First-principles data

## rutile SnO2 [P42/mnm], P substituting for O, 3.12% P
DFT-r2SCAN results
lattice parameter a: 4.815 Å
cell length c: 3.222 Å
⟨d⟩ from the doped site to its 3 NNs: 2.362 Å
per-atom volume change ΔV/V<sub>0</sub>: 3.014 %

## Sr<sub>4</sub>Bi<sub>2</sub>O (strontium bismuth oxide) [I4mm], (1 0 0) slab, 9.9 Å film
DFT (LDA) results
calculated band gap E<sub>g</sub>: 0.40 eV